Computed values

According to HSE06, interstitial hydrogen near the interface between amorphous ZrO2 and the underlying amorphous Al2O3 (within amorphous ZrO2, 1.6 Å off interface 2, attached to 1 O in charge state q = +1, to 2 Zr in charge state q = -1) (remark: one site in one model; its depth differs with its charge; this method missed its lab check; includes rebonding) has a mass-weighted atomic displacement on charge capture or emission, ΔQ (+1/-1) of 6.9 amu^½ Å.
At the HSE06 level, Mn substituting for Si (Mn(Si)) in Si2N2O (disilicon dinitride oxide) (space group Cmc21, orthorhombic) (M_tot = 3 μ_B at q = 0, M_tot = 4 μ_B at q = -1) shows a mass-weighted structural difference ΔQ = (Σ mi ΔR_i²)^½ between charge states 0 and -1 of 1.52 amu^½ Å and a maximum displacement of any atom between the q = 0 and q = -1 geometries of 0.15 Å.
At the DD-r2SCAN level, an O–N defect pair (O(C)–N(C)) in 4H-silicon carbide (h and k C sites, moment 1 μB for q = 0 and 0 μB for q = -1, metastable structure for q = 0) (remark: one charge is never the lowest (negative U); it has rearranged away from the named sites) shows a mass-weighted structural difference ΔQ = (Σ mi ΔR_i²)^½ between charge states 0 and -1 of 4.50 amu^½ Å and a maximum displacement of any atom between the q = 0 and q = -1 geometries of 0.90 Å.
According to HSE06, Ta substituting for Ga (Ta(Ga)) in zinc-blende gallium phosphide (space group F-43m, cubic) (M_tot = 0 μ_B at q = +2, M_tot = 1 μ_B at q = +1) has a mass-weighted structural difference ΔQ = (Σ mi ΔR_i²)^½ between charge states +2 and +1 of 1.21 amu^½ Å and a maximum displacement of any atom between the q = +2 and q = +1 geometries of 0.04 Å.